With r2SCAN+D3(BJ), we obtain for Ga2TeSH2 in P1, No. 1 (remark: doubtful: the cell and its end members may not have kept one structure) a formation energy referenced to the P1 phases of GaSH and GaTeH of 21.51 meV atom⁻¹.